Formula	Space group	Functional	Calculated E_gap [eV]
PbCd3Si2O9	P21/c	hybrid DFT (HSE06)	2.63
WMo3BC3	P-6m2	DFT (r2SCAN)	0.00
Na2HgGeO4	Pc	DD-RSH-CAM with spin-orbit coupling	4.59
Ta2CTe2	P-3m1	rev-vdW-DF2	0.00